First-principles data

At the r²SCAN+rVV10 level, IrSBr [No. 59] shows a m*_DOS,h of 0.43 mₑ, an effective density of states in the valence band at room temperature of 7e+18 cm⁻³ and an energy separation ΔE to the next valence band of 0.78 eV. At the r²SCAN+U level, MgMnP2O7 [P21/c] shows a me* at 19° from [101] of 0.49 mₑ, an electron effective mass along the b axis of 0.50 mₑ and a me* at 3° from [10−1] of 0.53 mₑ. According to r2SCAN meta-GGA, Pd6Zn2Si [P-62m] has a Pd–Si nearest-neighbor distance of 2.38 Å and a Pd–Zn nearest-neighbor distance of 2.64 Å. At the r2SCAN meta-GGA level, Ni6SnAs [P4/mmm] shows a volume of 11.8 Å³/atom. At the r2SCAN meta-GGA level, Ni14VTa [No. 123] shows a saturation magnetization of 0.31 T and a spin polarization ratio at the Fermi level of -81 %. At the r2SCAN meta-GGA level, SrPt3Ag2 [P6/mmm] shows a CIE L* of 83, a color coordinate a* of 0.00, a b* value of 5 and a C* (CIELAB color) of 5. According to HSE06 hybrid DFT, KCsF3 [No. 11] has a magnitude of the largest F magnetic moment within atomic spheres of 0.51 μB. At the r²SCAN+U level, V2O3F [Amm2] shows a conduction-band effective mass of 1.70 mₑ. At the r2SCAN meta-GGA level, La3YGe2C [Immm] shows an electric field gradient Vzz at Y of -24.5 ×10²¹ V/m², a ηQ(Y) of 0.03, an electric field gradient Vzz at Ge of -5.76 ×10²¹ V/m², a ηQ(Ge) of 0.42, a magnitude of the Ge quadrupole coupling constant of 27.3 MHz and a highest pure quadrupole resonance frequency of germanium of 4.48 MHz. According to r2SCAN meta-GGA, Zn2Au [No. 63] has a reflectance at 450 nm of 64 %, a reflectance at 550 nm of 66 %, a reflectance at 633 nm of 69 % and a reflectance at 650 nm of 70 %. According to r2SCAN meta-GGA, Sr2Zn7 [R-3m] has a Zn 3d PDOS per atom integrated over occupied states of 10 and a normalized first moment of the occupied Zn 3d projected density of states about EF of -7.42 eV. According to r²SCAN+U, Co2As2O7 [No. 8] has a calculated min. direct gap of 2.93 eV.